DFT results

* substitutional F at the O site in amorphous Ga₂O₃, at the position of a host O atom formerly bound to Ga (1.90 Å), Ga (1.90 Å) and Ga (1.98 Å): r2SCAN (remark: a learned potential made the glass; not checked against measurements; one site in one model) Fermi level, counted upwards from the conduction band minimum, at which the ion takes two electrons and parts into a neutral O vacancy and a distant ion (charge +1) 0.38 eV